Calculated properties

Compound; Space group; Functional; Result
Ni15IrZn4; P4/mmm; r2SCAN meta-GGA; site-resolved magnetic moment (Ir) 0.73 μ_B
EuYTl2; P4/mmm; r2SCAN meta-GGA; "site-resolved magnetic moment (Eu) 6.95 μ_B; site-resolved magnetic moment (Y) -0.07 μ_B"
AgNiGaF6; P-31c; r2SCAN+U; "site-resolved magnetic moment (Ni) 1.75 μ_B; site-resolved magnetic moment (F) 0.03 μ_B"
TaW2Se2S4; P3m1; r2SCAN+rVV10; site-resolved magnetic moment (Ta) 0.36 μ_B